DFT results

r²SCAN gives β-HfMo2O8 [C2/c] an axial thermal expansivity (1/a)(da/dT) at room temperature of -3.4 ×10⁻⁶ K⁻¹, a b-axis CTE at room temperature of 16.1 ×10⁻⁶ K⁻¹ and a c-axis CTE at room temperature of 9.7 ×10⁻⁶ K⁻¹. When HfMo2O8 (trigonal (α), P-31c) is measured, the linear thermal expansion coefficient is -6.42 10⁻⁶/K (powder, along a, 298 to 973 K, X-ray diffraction) and the linear thermal expansion coefficient is 56.6 10⁻⁶/K (powder, along c, 298 to 973 K, X-ray diffraction).
r²SCAN predicts that Mn3B4 [Immm] has an axial thermal expansivity (1/a)(da/dT) at room temperature of 6.1 ×10⁻⁶ K⁻¹, a b-axis CTE at room temperature of 9.9 ×10⁻⁶ K⁻¹ and a c-axis CTE at room temperature of 6.0 ×10⁻⁶ K⁻¹.
r²SCAN predicts that Cr2N [P-31m] has an axial thermal expansivity (1/a)(da/dT) at room temperature of 10.2 ×10⁻⁶ K⁻¹, a b-axis CTE at room temperature of 10.2 ×10⁻⁶ K⁻¹ and a c-axis CTE at room temperature of 7.0 ×10⁻⁶ K⁻¹. Experimentally, it has a linear thermal expansion coefficient of 9.4 10⁻⁶/K (hexagonal) and a linear thermal expansion coefficient of 9.36 10⁻⁶/K (hexagonal).
r²SCAN predicts that Cu2In2O5 [Pna2_1] has an axial thermal expansivity (1/a)(da/dT) at room temperature of 4.9 ×10⁻⁶ K⁻¹, a b-axis CTE at room temperature of 6.0 ×10⁻⁶ K⁻¹ and a c-axis CTE at room temperature of 6.6 ×10⁻⁶ K⁻¹.
r²SCAN gives Rh2Al5 [P6_3/mmc] an axial thermal expansivity (1/a)(da/dT) at room temperature of 7.3 ×10⁻⁶ K⁻¹, a b-axis CTE at room temperature of 7.3 ×10⁻⁶ K⁻¹ and a c-axis CTE at room temperature of 11.0 ×10⁻⁶ K⁻¹.
r2SCAN+rVV10 gives ordered MgTe0.5Se0.5 [I-42d] an axial thermal expansivity (1/a)(da/dT) at room temperature of 5.5 ×10⁻⁶ K⁻¹, a b-axis CTE at room temperature of 5.5 ×10⁻⁶ K⁻¹ and a c-axis CTE at room temperature of 5.6 ×10⁻⁶ K⁻¹.
r²SCAN gives CrB-type VB [Cmcm] an axial thermal expansivity (1/a)(da/dT) at room temperature of 5.8 ×10⁻⁶ K⁻¹, a b-axis CTE at room temperature of 5.1 ×10⁻⁶ K⁻¹ and a c-axis CTE at room temperature of 4.5 ×10⁻⁶ K⁻¹.
r²SCAN predicts that ZnInGaO4 [R3m] has an axial thermal expansivity (1/a)(da/dT) at room temperature of 6.8 ×10⁻⁶ K⁻¹, a b-axis CTE at room temperature of 6.8 ×10⁻⁶ K⁻¹ and a c-axis CTE at room temperature of 4.3 ×10⁻⁶ K⁻¹.